DFT results

- La2Ni7 (R-3m), (01-12) surface, ending in Ni over 2 Ni: r²SCAN workfunction 3.88 eV
- NdGa₂ (P6/mmm), (101̄0) slab, terminated by Ga over Nd: r²SCAN workfunction 4.73 eV
- Sr₅Ag₂Zn (I4/mcm), (110) slab, terminated by Sr₄Ag₂ over Ag: r²SCAN workfunction 2.76 eV
- BaNb₄O₆ (P4/mmm), (101) slab, terminated by NbO₂ over NbO₂ and BaNb: r²SCAN workfunction 3.38 eV
- Sn₂TeSe (R3m), (101̄1) slab, terminated by a half-occupied layer of Se over Te: r²SCAN+rVV10 workfunction 5.02 eV
- ScV₂Al₂₀ (Fd3̄m), (111) slab, terminated by Sc over 3 Al: r²SCAN workfunction 4.12 eV
- V6PtGa (Pm-3), (100) surface, ending in V2Ga over V: r²SCAN workfunction 4.42 eV
- Ta₅Si (Cmmm), (110) slab, terminated by Si over Ta: r²SCAN workfunction 4.69 eV
- CaAuIn (Pnma), (100) slab, terminated by In over Au: r²SCAN workfunction 4.13 eV
- MnFeCuGe₂ (Pmma), (100) slab, terminated by MnCu over FeGe₂: r²SCAN workfunction 3.65 eV
- LuCuIn (P6̄2m), (112̄1) slab, terminated by 2 Cu over 2 Lu: r²SCAN workfunction 3.68 eV
- Zr2TiAl (Fm-3m), (100) surface, ending in 2 Zr over TiAl: r²SCAN workfunction 3.83 eV
- LaZn₂InAl (I4̄m2), (001) slab, terminated by Zn over InAl: r²SCAN workfunction 3.92 eV
- YNiSn (P6̄2m), (101̄0) slab, terminated by Sn over Ni: r²SCAN workfunction 4.56 eV
- MnFe₂Ge₂ (Pmma), (101) slab, terminated by Ge over Fe: r²SCAN workfunction 4.47 eV
- ScRu₃C (Pm3̄m), (111) slab, terminated by a half-occupied layer of C over ScRu₃: r²SCAN workfunction 4.84 eV
- GdPd₂Si (Pnma), (101) slab, terminated by Gd over Gd and Pd₂Si: r²SCAN workfunction 3.03 eV
- Rh₅Ga₂As (Pbam), (201) slab, terminated by RhGa over Rh: r²SCAN workfunction 4.77 eV
- CaAu5 (F-43m), (110) surface, ending in 2 Au over CaAu3: r²SCAN workfunction 4.81 eV
- Magnéli phase V₉O₁₇, (011̄) slab, terminated by O over VO₂: r²SCAN workfunction 5.61 eV
- Y₃ScAl₄ (P4/mmm), (101) slab, terminated by a half-occupied layer of Sc over Al: r²SCAN workfunction 3.44 eV
- YZn₅ (P6/mmm), (101̄0) slab, terminated by a half-occupied layer of Zn over 2 Zn: r²SCAN workfunction 4.39 eV
- BaSrGa₂Si₂ (P3̄m1), (0001) slab, terminated by Ga over Si: r²SCAN workfunction 4.80 eV
- Ti₃Mn₂Cu (P4/mmm), (100) slab, terminated by 3 Ti over Mn₂Cu: r²SCAN workfunction 3.56 eV